{"formula": "ScPdIn2", "case": "thin (001)-oriented layer, film thickness ~11 Å, plane indexed on the ordered lattice, Al replacing the outermost In atoms", "xc": "optB88-vdW", "mean density of states in a window of roughly ±0.2 eV centred on EF [states/eV per atom]": 0.646}
{"formula": "ordered MoS1.2Se0.8", "sg": "Cm, no. 8", "xc": "r2SCAN+D3(BJ)", "volume [Å^3/atom]": 18.9}